Simulation summary

| formula | space group | case | method | substitution energy [eV] |
|---|---|---|---|---|
| Br3 Cd3 Sb1 | Pm | Hg replacing Cd (site 1 of 3), 1 out of 12 | r²SCAN | 0.61 |